Simulation summary

| Crystal | System | Functional | Remark | Result |
|---|---|---|---|---|
| HF adsorbate on a clean NiSi(010) substrate, space group Pnma (No. 62, standard setting), b shortest | non-dissociative adsorption, θ = 0.89 nm⁻² | r2SCAN+rVV10 | the thin slab distorts; the surface is metastable, as it has a lower form; at best metastable, as a reacted form is lower in r2SCAN+rVV10 | shortest F-Ni bond length between adsorbate and surface 2.30 Å; largest change in fluorine-hydrogen bond length on adsorption 0.025 Å |
| perovskite cell of 8 SrTiO3 units with 1 of its titanium atoms replaced by germanium | R-3, fully optimized at zero pressure, pseudocubic axes ordered a ≤ b ≤ c, single-domain fixed-cell response at 0 K | r2SCAN+rVV10 with PBEsol's Born charges and ε∞ | this method missed its lab check; a very soft mode makes the permittivity uncertain along one axis; functionals disagree over twofold along one direction; functionals disagree on whether it's polar; its symmetry isn't settled; omits the quantum motion that keeps real SrTiO3 non-polar | average static permittivity ⟨εs⟩ 500; static dielectric constant along a 500; static permittivity in the b direction 500; static dielectric tensor component εcc 500 |
| polar orthorhombic (Pca21) ZrO2 with Sr on 3.12% of the cation sites and compensating vacancies on 1.56% of the O sites | (111) film at +2% biaxial strain, one quasi-random Zr31SrO63 cell, uniform polarization reversal with the polar and spacer layers swapping roles | r2SCAN+rVV10 | not checked against measurements | ferroelectric switching barrier 30.3 meV per formula unit; total energy change on polarization reversal with the dopant configuration frozen 12.4 meV per formula unit; spontaneous polarization Ps (half the switched charge along c) 43.9 μC cm⁻²; Ps along the film normal 24.9 μC cm⁻² |
| TiO2 glass | reaction Ti-O + H2O → Ti-OH + H-O of one molecule with one Ti-O bond, TS for attack on Ti at one typical site: 1.92 Å bond, Ti with 6 O neighbors, leaving O with 3 Ti neighbors, angles to the bond 97° and 155° | r2SCAN+rVV10 | a learned potential made the glass; other bonds change too; the attacked bond doesn't fully break; a higher saddle may lie on the way | QTAIM charge of the attacked Ti center 2.32 e; Bader effective charge of the departing O atom -1.24 e; Bader charge on the O atom of the molecule -1.27 e; net atomic charge of the transferred H from Bader analysis 0.62 e |
| atomic H adsorbed on Mo(110) precovered with 1.7 PhEt per nm² | 1.75 nm² cell, PhEt: ethylbenzene | optB88-vdW//rev-vdW-DF2 | the same calculation in rev-vdW-DF2 missed its lab check on clean surfaces; the search may have missed a lower arrangement of the layer | formation energy relative to H2(g) -0.67 eV |
| amorphous Ga-Zn oxide (Ga:Zn = 1:2) | Ga atom (bonded to 4 O; 3.12 Å from the defect) at an O vacancy (charge +2; the missing O was bonded to 1 Ga and 2 Zn; nearest metals Zn at 2.5 Å, Zn at 2.5 Å, Ga at 2.9 Å, Ga at 3.1 Å and Ga at 3.4 Å) | r2SCAN meta-GGA | not checked against measurements; a learned potential made the glass; includes a lasting rearrangement of the glass; without the cell's charged background, about 0.2 eV higher per unit of positive charge; with the core hole its sign may differ | initial-state gallium 1s core-electron binding energy minus its mean value in the film without defects 0.08 eV; initial-state Ga 1s core-level binding energy shift relative to the same atom in the defect-free structure 0.05 eV |
| W(110), with half a layer of O in threefold hollows (2×1) | reaction aniline → C6H6N* + H* (by C-H scission, with the H going to the surface's O), 1.13 nm² cell | r2SCAN+rVV10 | - | Bader charge on the reacting W atom in the transition state 0.36 e; Bader charge on the reacting O atom in the transition state -1.19 e; Bader charge on the reacting C atom in the transition state -0.39 e; Bader charge on the reacting H atom in the transition state 0.49 e |
| the gas-phase dissociative ionization e⁻ + HfF4(NMe3) → HfF3(NMe3)⁺ + F + 2 e⁻ | - | r2SCAN-D4//ωB97X-D3(BJ) | not checked against measurements | thermochemical threshold Eth(0 K) 12.35 eV |